{"compound": "clean C54-TiSi2(001) slab", "system": "Cl atom (bonded to Mo, and to Ti of the surface; one of 3 alike) of intact adsorbed MoOCl4, adsorption density 0.64 nm⁻²", "method": "RPBE ΔSCF on r²SCAN+rVV10 geometries", "remark": "not checked against measurements; the thin slab distorts; the surface is metastable, as it has a lower form; partly dissociated, with a bond stretched by over 18%; at best metastable, as a reacted form is lower", "Cl 2p3/2 binding energy shift relative to Cl bonded to Mo in gas-phase MoOCl4 (work function of the adsorbate-free surface added) [eV]": -3.50}
{"compound": "bare monoclinic-phase HfO2 (001) substrate", "system": "Cl atom (bonded to Si, and to 2 Hf of the surface; one of 2 alike) of intact adsorbed Si2Cl6, adsorption density 0.95 nm⁻²", "method": "HSE06 ΔSCF on r²SCAN+rVV10 geometries", "remark": "not checked against measurements; the surface is metastable, as it has a lower form; at best metastable, as a reacted form is lower", "Cl 2p3/2 XPS chemical shift referenced to the Cl atom bonded to Si in the free Si2Cl6 molecule [eV]": -1.73}